Q: What does DFT-HSE06 give for a Sb substitutional on Al (Sb_{Al}) in alpha-aluminum(III) oxide in R-3c (charge -1, spin 1/2, about C3 symmetry, nucleus: O with 3 Al at 1.81 to 1.92 Å and 1 Sb at 2.08 Å, 2.08 Å from the atom with the most spin, mean of 3 alike)?
A: The isotropic ¹⁷O hyperfine constant A_iso is 5.77 MHz, the ¹⁷O anisotropic HFCC A_aniso (A∥ = A_iso + 2A_aniso) is -3.87 MHz, the quadrupolar coupling constant χ of oxygen-17 is -2.19 MHz, the asymmetry parameter of the electric-field-gradient (EFG) tensor is 0.71, the net unpaired spin inside the atomic Voronoi polyhedron is 0.026 electrons and the net s-electron spin within the atom's projector augmented-wave sphere is -0.001 electrons.

Q: What does r2SCAN on HSE06 geometries give for B in an interstitial position (B_{i}) in monoclinic hafnium(IV) oxide in P21/c (charge +2, spin 1/2, about C1 symmetry, nucleus: O with 4 Hf at 2.08 to 2.27 Å, 2.43 Å from the atom with the most spin) (remark: this charge is never the stable one; in a test radical the isotropic part was over 25% off the all-electron value)?
A: The isotropic ¹⁷O hyperfine constant A_iso is -38.9 MHz and the ¹⁷O anisotropic HFCC A_aniso (A∥ = A_iso + 2A_aniso) is -7.55 MHz.

Q: What does PBEsol on HSE06 geometries give for a vacancy of O next to a vacancy of O in α-quartz SiO2 in P3221 (charge -1, spin 1/2, about C2 symmetry, nucleus: O with 2 Si at 1.61 Å, 3.67 Å from the atom with the most spin, mean of 2 alike)?
A: The isotropic ¹⁷O hyperfine constant A_iso is -5.41 MHz, the ¹⁷O anisotropic HFCC A_aniso (A∥ = A_iso + 2A_aniso) is -0.63 MHz, the quadrupolar coupling constant χ of oxygen-17 is -5.30 MHz and the net unpaired spin inside the atomic Voronoi polyhedron is 0.016 electrons.

Q: What does DFT-HSE06 give for Si on Ga's site next to interstitial O in InGaZnO4 in P2/m (Ga and Zn ordered in rows, charge 0, spin 1/2, about C1 symmetry, nucleus: O with 1 Si at 1.70 Å and 1 Ga at 1.83 Å, 2.02 Å from the atom with the most spin) (remark: this charge is never the stable one)?
A: The isotropic ¹⁷O hyperfine constant A_iso is -71.2 MHz, the ¹⁷O anisotropic HFCC A_aniso (A∥ = A_iso + 2A_aniso) is -71.6 MHz, the quadrupolar coupling constant χ of oxygen-17 is 7.30 MHz, the asymmetry parameter of the electric-field-gradient (EFG) tensor is 0.60, the net unpaired spin inside the atomic Voronoi polyhedron is 0.421 electrons and the net s-electron spin within the atom's projector augmented-wave sphere is 0.012 electrons.

Task: estimate the DD-PBE0 on HSE06 geometries result for a Cu substitutional on Zn (Cu_{Zn}) in ZnO (zinc monoxide) (charge 0, spin 1/2, about Cs symmetry, nucleus: O with 1 Cu at 1.89 Å and 3 Zn at 1.99 Å, 1.89 Å from the atom with the most spin) (remark: its structure isn't quite that of the measured centre).
Answer: isotropic ¹⁷O hyperfine constant A_iso -42.0 MHz, ¹⁷O anisotropic HFCC A_aniso (A∥ = A_iso + 2A_aniso) -18.3 MHz, quadrupolar coupling constant χ of oxygen-17 -1.91 MHz and net unpaired spin inside the atomic Voronoi polyhedron 0.104 electrons